DFT (r2SCAN) predicts that La2Co4SiGe3 [Amm2, no. 38] has a N(E) within ~0.4 eV of E_F of 0.740 states/eV per atom, a max. Γ phonon freq. (computed cell) of 375.7 cm-1 and a formation energy referenced to the I4/mmm phases of LaCo2Ge2 and LaCo2Si2 of -1.504 meV atom⁻¹. PET-OMat-S (machine-learned potential) predicts that Ca4TeSBr2 [P2/m, no. 10] has a Hill-averaged shear modulus G_H of 18.20 GPa, a Young's modulus (Voigt–Reuss–Hill average) of 45.44 GPa, a max. Γ phonon freq. (computed cell) of 251.5 cm-1, a Voigt-Reuss-Hill Poisson ratio ν_VRH of 0.248, a v_L (polycrystal) of 3.916 km/s and an isotropic aggregate V_S of 2.266 km/s.